Simulation summary

Within LAK on r2SCAN geometries, an O atom (bonded to 2 In, 1 Ga and 1 Zn; 2.98 Å from the defect) at an O vacancy holding two H (charge 0; as two H on metals; the missing O was bonded to 2 In and 2 Zn; nearest metals In at 2.0 Å, Zn at 2.2 Å, In at 2.3 Å, Zn at 2.5 Å and Zn at 3.5 Å) in low-density a-InGaZnO4 (ρ = 5.53 g/cm³) (remark: such values missed their lab check; a learned potential made the glass) is found to have a ¹⁷O NMR quadrupolar coupling parameter C_Q of -2.36 MHz.